First-principles data

triclinic Ca4GeTe3S2 in P1 by r²SCANh (remark: doubtful: it includes the strain energy of another functional's geometry) -> mixing enthalpy with respect to I4 Ca4GeS5 and I4 Ca4GeTe5 57.06 meV atom⁻¹